Calculated properties

wurtzite ZnO(10-10) fluorinated to 11.9 F/nm², F atom (in F5Mo; bonded to Mo, and to Zn of the surface; F-Mo 1.98 Å, F-surface Zn 2.13 Å) of reacted MoF6 (split into F5MoO (with O from the slab, on Zn) and F (on Zn)), surface coverage 0.75 nm⁻²
functional: PBEsol ΔSCF on r²SCAN+rVV10 geometries
remark: its lab check passed, but had no case like this; the surface is metastable, as it has a lower form; other products may be lower
F 1s binding energy (referenced to the vacuum level of the adsorbate-free surface, calibrated to one measured line): 691.69 eV

Ta(110) with 0.8 Cl/nm² on the terrace, etch step *TaCl2 + *Cl → TaCl3(g) (the Ta is an adatom, and takes Cl from the terrace), surface area of 1.23 nm² per cell
functional: transition-state theory on r²SCAN+rVV10
remark: not checked against measurements; a higher saddle may lie on the way; the products lie above the transition state; the saddle may be that of another motion
log10 of the rate constant for crossing the barrier (in s⁻¹) at 25 °C: -0.4
log10 of the rate constant for crossing the barrier (in s⁻¹) at 250 °C: 5.3
log10 of the rate constant for crossing the barrier (in s⁻¹) at 600 °C: 8.3

amorphous ternary oxide containing indium and zinc in a mole ratio of 5 to 1, O atom (bonded to 2 In and 2 Zn at 1.94 to 2.24 Å), no defects, quench #7
functional: r²SCAN with semicore states
remark: such values missed their lab check; a learned potential made the glass
¹⁷O quadrupole coupling constant (C_Q): -1.80 MHz

C (carbon) (space group Fd-3m, No. 227), Ag_C defect, charge +2, spin 1/2, about C3v symmetry, nucleus: C with 4 C at 1.49 to 1.56 Å and 1 Ag at 2.53 Å, 1.49 Å from the atom with the most spin, mean of 3 alike
functional: r²SCAN on HSE06 geometries
local spin population from Voronoi analysis: 0.000 electrons

amorphous ternary oxide containing gallium and zinc in a mole ratio of 1 to 1, O atom (bonded to 2 Ga and 1 Zn; 2.84 Å from the defect) at interstitial H (charge -1; as H on metal; nearest metals Zn at 1.7 Å, Zn at 1.8 Å, Ga at 3.0 Å, Ga at 3.1 Å and Ga at 3.1 Å)
functional: LAK on r²SCAN geometries
remark: such values missed their lab check; a learned potential made the glass; usually not the lowest form at this charge
¹⁷O quadrupole coupling constant (C_Q): -4.86 MHz

4H-silicon carbide (space group P63mc, No. 186), (B_Si + F_C) complex, 4H polytype, charge +1, spin 1/2, on the hexagonal site of Si and the quasi-cubic site of C, about C1 symmetry, nucleus: Si with 4 C at 1.88 to 1.89 Å, 2.9 Å from the atom with the most spin
functional: PBEsol on HSE06 geometries
remark: this charge is never the stable one
local spin population from Voronoi analysis: 0.028 electrons

HfZrO4 (space group Pc), Ag on Hf's site, net spin 0 μB at charge -1 and 1 μB at charge -2
functional: DD-r²SCAN + one-dimensional multiphonon theory with HSE06 coupling
remark: the host also self-traps holes; other routes probably dominate; depends on where the coupling is taken; such values missed their lab check badly, and real capture can be far faster
hole-capture cross section of the -2 charge state at 300 K, direct multiphonon process: 3.3e-18 cm²

GaN(0001) with 75% of a monolayer of Cl, counted per top Ga atom, one impact of a neutral 15 eV Ar atom, incident along the surface normal, aim point 0.1 Å from the topmost Ga, trajectory 1.78 Å from one Cl (1.8 Å above the top) and 1.85 Å from another Cl (1.8 Å above the top), T = 0 K
functional: r²SCAN molecular dynamics
remark: not checked against measurements; one trajectory, not a mean
kinetic energy retained by the reflected argon: 1.42 eV
energy ratio E1/E0 of the scattered Ar projectile: 9.5 %
θf (scattered Ar, from normal): 15 deg
deflection angle of the reflected Ar from its incoming direction: 165 deg

aqueous Si-C hydrolysis of low-k OSG (cluster model SiF3-CH3), 1 extra explicit H2O, pure water, associative mechanism
functional: DLPNO-CCSD(T)/CBS//B3LYP-D4 plus ωB97M-V/SMD solvation
remark: this method missed its lab check; the change with temperature is unreliable
per-bond log10 TST rate (rate in s⁻¹) in water alone at T = 80 °C: -14.8
per-bond log10 TST rate (rate in s⁻¹) in water alone at T = 160 °C: -11.2

gaseous MoO2I2, name: diiododioxomolybdenum
functional: G0W0@ωB97X-D3(BJ)//ωB97X-D3(BJ)
remark: not checked against measurements
electron binding energy of occupied level 13, numbered downward from the highest with degenerate levels taken together: 21.6 eV
electron binding energy of occupied level 14, numbered downward from the highest with degenerate levels taken together: 28.8 eV

β-PbF2 (111) surface, reaction Pb(CH3)* + F* + Al(CH3)3(g) → Pb(CH3)2* + AlF(CH3)2(g) at a top Pb atom (originally bonded to 7 F), surface area of 1.35 nm² per cell
functional: r²SCAN+rVV10
remark: not checked against measurements; may include a rearrangement of the surface
reaction energy of the ligand's uptake: 0.51 eV

reaction AlH3(N(CH3)3)* → AlH3* + N(CH3)3* on Mo(110) precovered with 2.3 (Cp) per nm², in-plane cell area 1.75 nm²
functional: optB88-vdW//rev-vdW-DF2
remark: the same calculation in rev-vdW-DF2 missed its lab check on clean surfaces' barriers; it may split as it lands
Ea from the adsorbed reactant: 0.90 eV

near-interfacial V_Si center in a Si2N2O-on-Si(001) stack, 0.9 Å into the Si from interface 2, at a site bonded to 1 N + 1 O + 2 Si
functional: r²SCAN
remark: one site in one model; one charge is only metastable; includes a wider rearrangement of the stack; the carrier is trapped on other atoms nearby; the same calculation in HSE06 missed its lab check
Fermi energy relative to the Si VBM at which charge states -1 and -2 are equally stable: 1.07 eV

protonolysis reaction MoO(OH)3Cl(g) + H2O(g) → MoO(OH)4(g) + HCl(g)
functional: PW6B95-D3(BJ)//ωB97X-D3(BJ)
remark: the same calculation in ωB97M-V missed its lab check on activation energies; the saddle lies below the separated products
singlet TS enthalpy relative to isolated reactants (T = 298 K): 7.4 kJ/mol

vapor-phase exchange reaction [Co(acac)2] + SiH2Cl2 → [Co(acac)Cl] + SiH2ClOC(CH3)(CHC(CH3)(O)), acac: acetylacetonate
functional: transition-state theory with Eckart tunneling on ωB97M-V//ωB97X-D3(BJ)
remark: not checked against measurements
log10 of the per-collision reaction probability at 100 °C in the high-pressure limit: -9.4
log10 of the per-collision reaction probability at 200 °C in the high-pressure limit: -8.7
log10 of the per-collision reaction probability at 300 °C in the high-pressure limit: -8.2
log10 of the per-collision reaction probability at 400 °C in the high-pressure limit: -7.9

Mo2C (dimolybdenum carbide) (space group Pbcn, No. 60), brittle cleavage parallel to the (001) crystallographic plane, ζ-Fe2N type, a < c < b, in-plane cut sharing one layer's atoms between the two slabs, C/C terminations
functional: PBEsol on rescaled r²SCAN geometries
remark: not checked against measurements; this cut was chosen for its relaxed work, and a flat one may break fewer bonds
unrelaxed cleavage energy (total for both faces): 7.94 J m⁻²
maximum traction under rigid separation (estimated at the r2SCAN peak-traction opening): 53.9 GPa

amorphous TiSi2O6, one Kr atom, at one cell's lowest site, centred 3.21 Å from the nearest atom of the undisturbed glass, closest contact Kr to O 3.25 Å
functional: r²SCAN+rVV10
remark: not checked against measurements; a learned potential made the glass
solution energy (relative to the free gas, negative if bound): -0.31 eV
ZPE correction to the solution energy: 0.01 eV

Ir(111) (clean), band of the skeletal bend at C bonded to three C and Pt (mixed with the rock of CH2 bonded to C and Ir; the 3rd highest in wavenumber of 3 such; one mode per cell) at the reacting site after the step Pt(MeCp)Me3 → C9H15Pt* + H* (Pt(MeCp)Me3 dissociates at a C-H bond of the ring's methyl), in-plane cell area of 1.0 nm²
functional: r²SCAN+rVV10
remark: the product may have lower forms
contribution of the assigned motion to the band: 28 %

amorphous In-Ga-Zn-O (In:Ga:Zn = 3:2:1), O atom (neighbours Ga at 1.86 Å (which has 4 O), In at 2.16 Å (5 O), In at 2.46 Å (6 O); 2.06 Å from the defect) at an O vacancy (charge +2; the missing O was bonded to 2 In and 1 Ga; nearest metals Ga at 2.1 Å, In at 2.4 Å, In at 2.4 Å, In at 3.5 Å and Ga at 3.7 Å)
functional: LAK on r²SCAN geometries
remark: such values missed their lab check; a learned potential made the glass
¹⁷O quadrupole coupling constant (C_Q): 5.49 MHz
asymmetry parameter η of the electric field gradient tensor: 0.33

wurtzite beryllium oxide, Ti_i defect
functional: DD-RSH-CAM
remark: a lower state may be missing; less sure for a partly filled d or f shell; the host's gap may be too wide; this method missed its lab check
transition level (4-/3-) above Ev: 10.35 eV
transition level (4-/3-) below Ec: 1.31 eV

surface reaction Mo(CH3NCH2)* ⟶ Mo* + CH3NCH2* over Si-terminated Mo3Si (110) bearing 17.7 Si per nm² of precoverage, in-plane cell area 1.35 nm²
functional: harmonic transition-state theory on RPBE//rev-vdW-DF2
remark: the surface itself rearranges; the barrier may be too high, as the path starts above the reactants' lowest state; the search may have missed a lower arrangement of the layer; only an estimate, as no saddle converged
log10 of the rate constant of the forward reaction in s⁻¹ at 200 °C: -1.2
log10 of the rate constant of the forward reaction in s⁻¹ at 300 °C: 1.5
log10 of the rate constant of the forward reaction in s⁻¹ at 400 °C: 3.3

amorphous ternary oxide containing indium and gallium in a mole ratio of 1 to 1, Ga atom (bonded to 4 O at 1.83 to 1.89 Å), no defects, quench #5
functional: r²SCAN with semicore states
remark: such values missed their lab check; a learned potential made the glass; the sign means little, as η is near 1
⁷¹Ga QCC (C_Q): 13.0 MHz

bare (100) face of W, one impact of a neutral 25 eV He atom, normal incidence, impact line 1.46 Å from one top W atom and 1.59 Å from another top W atom, slab at 0 K
functional: PBEsol on r²SCAN geometries
remark: not checked against measurements; one trajectory, not a mean; too near zero to tell its sign
net energy change of the relaxed slab plus any departed species at rest, relative to the pristine slab and the free projectile: -0.11 eV

Si2CN4 (silicon carbodiimide nitride) (space group Aea2, No. 41), Mo_Si defect
functional: HSE
remark: a charge may not be stable; the carriers may be the host's own
lower end of the stable charge-state range: -3 e

amorphous In-Ga-Zn-O (In:Ga:Zn = 1:3:6), O atom (of a hydroxyl; neighbours Zn at 1.96 Å (which has 3 O), In at 2.12 Å (6 O); H at 0.984 Å; 0.98 Å from the defect) at interstitial H (charge -1; as a hydroxyl; nearest metals Zn at 2.3 Å, Zn at 2.3 Å, Zn at 2.6 Å, Zn at 2.7 Å and In at 2.8 Å)
functional: r²SCAN
remark: such values missed their lab check; a learned potential made the glass; metals trap two of the electrons, and in HSE06 such forms are almost never as stable as charge +1; the sign means little, as η is near 1
¹⁷O quadrupole coupling constant (C_Q): 5.28 MHz
asymmetry parameter η of the electric field gradient tensor: 0.86

Si(111), with one H on each top Si atom, etch step (*Si)3Si(OCH3) + HF(g) → (*Si)2SiF(OCH3) + *SiH (HF breaking the Si-Si back bond), 1.15 nm² cell
functional: r²SCAN+rVV10
remark: this method missed its lab check on barriers
forward barrier from the adsorbed state: 1.90 eV
transition-state energy relative to the separated reactants: 1.44 eV
reverse activation barrier: 2.02 eV

(01-12) GaF3 at the fivefold site, reaction Ga* + 3 F* + 2 NH3(g) → Ga vacancy + GaF(NH2)2(g) + 2 HF(g) at a top Ga atom (originally bonded to 5 F), surface area of 2.01 nm² per cell
functional: HSE06-D3(BJ)//r²SCAN+rVV10
remark: r2SCAN+rVV10 missed its lab check on which materials etch
net reaction energy per atom removed: 4.86 eV

cyclo[CH(SiCl2)CHCHCHCH] adsorbed on Si-terminated Mo5Si3(110)
functional: r²SCAN+rVV10//rev-vdW-DF2
remark: the same calculation in rev-vdW-DF2 missed its lab check
reaction energy of formation from gaseous HCl, SiH4, CH4 and H2: 2.73 eV

single adatom of Co on Cu(100) with one quarter of its top-layer sites taken by Ru
functional: GGA-PBEsol
remark: the added element's arrangement is assumed
nearest-neighbor Ru distance at the lowest-energy site: 2.22 Å
Δz from the clean surface's topmost atom, at the most stable binding site: 1.47 Å
q_Bader at the most stable adsorption site: 0.14 e
absolute Hirshfeld spin moment of the adatom at its most stable site: 1.99 μ_B

O vacancy in the vicinity of the a-InGaZnO4/a-SiO2 interface, 0.1 Å deep in a-SiO2, measured from interface 2
functional: HSE
remark: one site in one model; a nearby site is lower; a lower state of another sort isn't counted; this method missed its lab check
ε(+2/0) − E_VBM, a-InGaZnO4: 1.96 eV

ferroelectric orthorhombic hafnium oxide, (C_O + Zr_Hf) complex, charge +1, spin 1/2, on the O site with 4 Hf at a mean 2.18 Å, about C1 symmetry, nucleus: Hf with 6 O at 2.05 to 2.24 Å and 1 C at 2.36 Å, 2.36 Å from the atom with the most spin
functional: HSE
remark: the electron may be partly the host's own
local spin population from Voronoi analysis: 0.054 electrons
spin-up minus spin-down s occupation in the atom's PAW sphere: 0.002 electrons
local p-channel spin population (PAW-sphere projection): 0.004 electrons
integrated d spin density inside the atomic PAW sphere: 0.039 electrons

wurtzite AlN (space group P63mc), Zr on Al's site next to Zr on Al's site, charge +1, spin 1/2, about Cs symmetry, nucleus: Al with 4 N at 1.88 to 1.89 Å, 3.19 Å from the atom with the most spin, mean of 2 alike
functional: PBEsol on HSE06 geometries
remark: the isotropic part lacks core polarization
isotropic ²⁷Al HFCC: 12.9 MHz
axial part b of the aluminum-27 hyperfine interaction (A∥ = A_iso + 2b): 0.61 MHz